Simulation summary

With r2SCAN, we obtain for scandium on the copper sublattice at the γ$_{us}$ configuration for (111) slip by 1/6[11$\bar{2}$] in Cu (Fm$\bar{3}$m, no. 225) a Bader charge of Sc (on the site nearest the fault plane) of 1.52 e, a distance from Sc to its nearest atom (on the site nearest the fault plane) of 2.571 Å, a Bader charge of Sc (far from the fault) of 1.51 e, a distance from Sc to its nearest atom (far from the fault) of 2.602 Å and a relaxation volume (far from the fault) of 9.4 Å³.
Calculations on one Sc atom on free-standing monolayer 1H-WS2 with two S vacancies, one in each face and as close as they can be (where it lands) with r2SCAN+rVV10 yield a Bader charge of Sc of 1.41 e, a Hirshfeld moment of Sc of 0.42 μB, a net spin moment of 1 μB, a shortest Sc-W distance of 2.72 Å and a shortest Sc-S distance of 2.79 Å.